DFT results

We ran transition-state theory on HSE06-D3(BJ)//r²SCAN+rVV10 on bis(ethylcyclopentadienyl)ruthenium adsorbed on a full inhibitor layer of HCOOH (bound by HCOOH + OH* → CHO2* + H2O; 1.4 per nm²), less one molecule per cell, on methylated amorphous SiO2 with 2.8 Si-CH3/nm² and 1.4 OH/nm² (model of SiOCH) (1.45 nm² periodic slab model) (remark: not checked against measurements; one patch of a glass that a learned potential made; the slab may have a lower form; with estimated vibrations) and found that its Ea(molecular desorption, 250 °C) in the Arrhenius rate law is 0.65 eV, its log10 of the molecular desorption rate constant in s⁻¹ at 150 °C is 10.5, its log10 of the molecular desorption rate constant in s⁻¹ at 250 °C is 12.0 and its log10 of the molecular desorption rate constant in s⁻¹ at 350 °C is 13.0. We ran transition-state theory on optB88-vdW//r²SCAN+rVV10 on H2O adsorbed on a full inhibitor layer of aniline (bound by aniline → C6H6N* + ½ H2; 2.0 per nm²) on clean W(110) (1.48 nm² periodic slab model) (remark: r2SCAN+rVV10 missed its lab check on layers' densities and losses; includes a rearrangement of the surface) and found that its Ea(molecular desorption, 250 °C) in the Arrhenius rate law is 0.67 eV, its log10 of the molecular desorption rate constant in s⁻¹ at 150 °C is 8.0, its log10 of the molecular desorption rate constant in s⁻¹ at 250 °C is 9.5, its log10 of the molecular desorption rate constant in s⁻¹ at 350 °C is 10.5 and its log10 of the molecular desorption rate constant in s⁻¹ at 450 °C is 11.2.